DFT results

crystal & symmetry & case & functional & remark & result & observed \\
\hline
monoclinic Hf1 Mg3 O8 Zn3 & C2/m & - & r²SCAN+D3(BJ) & - & effective mass of electrons 0.30 m_0 & - \\
rhombohedral Au3 K1 Na2 Sb2 & R-3m & - & revPBE0 & - & calculated bandgap energy 1.41 eV & - \\
monoclinic C3 Mo2 Ti2 & C2/m & with the lattice vectors of Ti2Cr2C3 & PBEsol & - & average DOS within approximately ±0.2 eV of the Fermi level 0.363 states/eV per atom & - \\
cubic Ge6 O8 Si1 & F-43m & - & DD-r²SCANH & - & calculated direct gap E_g,dir 4.396 eV; median energy of optical excitations 8.424 eV & - \\
orthorhombic Mo1 Ni1 Ti2 & Cmmm & - & AM05 & - & average DOS within approximately ±0.4 eV of the Fermi level 0.922 states/eV per atom & - \\
orthorhombic Mo1 Ti3 & Immm & - & EAM (force field) & - & bulk modulus B 133 GPa & - \\
tetragonal Ag3 In2 Zn1 & P4/mmm & with the lattice vectors of Mg3ZnIn2 & r2SCAN & - & average DOS within approximately ±0.2 eV of the Fermi level 0.332 states/eV per atom; directionally averaged bare plasma frequency 7.967 eV; intraband plasma frequency ω_p (E ∥ ab) 8.183 eV; c-axis Drude plasma frequency 7.516 eV; ρ_0λ averaged over transport directions 10.08 10⁻¹⁶ Ω m²; ρλ figure of merit for basal-plane transport 9.544 10⁻¹⁶ Ω m² & - \\
SnPd2Cu & Fm-3m & - & r2SCAN & - & lowest Γ-point phonon frequency excluding acoustic modes (imaginary reported as negative) 123.3 1/cm & - \\
orthorhombic Al3 Rh1 Ru3 Ta1 & Amm2 & - & optB88-vdW & - & average DOS within approximately ±0.2 eV of the Fermi level 0.300 states/eV per atom & - \\
fluorite-type NiSi2 & - & under biaxial strain of +1% in the (001) plane & PBEsol & - & lowest Γ-point phonon frequency excluding acoustic modes (imaginary reported as negative) 304.2 1/cm; phonon-limited basal-plane resistivity at 300 K 10.71 μΩ-cm; 300 K lattice-scattering resistivity along c 11.35 μΩ-cm; e-ph coupling constant 0.271; mean free path of electrons at 300 K 13.39 nm & unstrained NiSi2 (Fm-3m): resistivity 50 μΩ cm (approximate value, silicide formed at 750 C), resistivity 50 μΩ cm \\
cubic N1 Ni1 & F-43m & with the lattice vectors of MnN & HSE06 & - & average DOS within approximately ±0.2 eV of the Fermi level 0.598 states/eV per atom; maximum atom-resolved spin moment 0.001 μB & - \\
HfPt2Ag & I4/mmm & - & HSE06 & - & elastic modulus C13 166.1 GPa; elastic modulus C33 313.3 GPa; elastic modulus C44 112.0 GPa; Hill-averaged Poisson ratio 0.310; polycrystalline longitudinal elastic wave velocity v_l 4.334 km s⁻¹; transverse acoustic velocity v_T in polycrystalline form 2.272 km s⁻¹ & - \\
tetragonal Fe2 Ni1 Ta1 & P4/mmm & at 2.5 GPa & WC & - & mean atomic volume 12.0 Å^3/atom & - \\
orthorhombic Au2 Cl6 Ra1 & Immm & - & PET-MAD-S 1.6 (machine-learned potential) & without LO-TO splitting & ω_max(Γ) 308 1/cm & - \\
tetragonal Al2 Ga1 N4 Sc1 & P-42m & - & PET-MAD-S 1.6 (machine-learned potential) & - & lowest Γ-point phonon frequency excluding acoustic modes (imaginary reported as negative) 219.5 1/cm; mean phonon thermal conductivity κ_ph at a temperature of 300 K 79.19 W m⁻¹ K⁻¹; lattice thermal conductivity κ_⊥ (normal to c) at 300 K 79.71 W m⁻¹ K⁻¹; c-axis phonon thermal conductivity κ_ph at T = 300 K 78.15 W m⁻¹ K⁻¹; κ_l,avg (300 K, no isotope scattering) 81.35 W m⁻¹ K⁻¹ & - \\
tetragonal Cl4 In1 K1 & I-4 & - & HSE06 & doubtful: it relaxed to a cell whose proportions differ from the given one's by over 8% & mean atomic volume 38.4 Å^3/atom & - \\